Simulation summary

Within r2SCAN meta-GGA, hexagonal Sc₄C₂AsS (No. 187) is found to have a hyperbolic bandwidth of 0.59 eV and an average interband ε₂ between 800 and 2500 nm of 6.6.
Within r2SCAN meta-GGA, trigonal SrMgCu₂Si₂ (No. 164) is found to have a hyperbolic bandwidth of 0.00 eV and an average interband ε₂ between 800 and 2500 nm of 16.
LaZn11Al (C2/m) was studied in r2SCAN meta-GGA, where its hyperbolic bandwidth equals 0.00 eV and its average interband ε₂ between 800 and 2500 nm equals 44.
tetragonal Ca₂Pt₄GeSb₃ (No. 115) was studied in r2SCAN meta-GGA, where its hyperbolic bandwidth equals 0.00 eV and its average interband ε₂ between 800 and 2500 nm equals 28.